monoclinic Nb3Ti2HfC3N3 (Cm, No. 8)
functional: PW91
remark: doubtful: it includes the strain energy of another functional's geometry
mixing enthalpy with respect to C2/m HfTi2Nb3N6 and C2/m HfTi2Nb3C6: -56.15 meV per atom

monoclinic Nb3Ti2HfC5N (Cm, No. 8)
functional: PW91
remark: doubtful: it includes the strain energy of another functional's geometry
mixing enthalpy with respect to C2/m HfTi2Nb3N6 and C2/m HfTi2Nb3C6: -24.25 meV per atom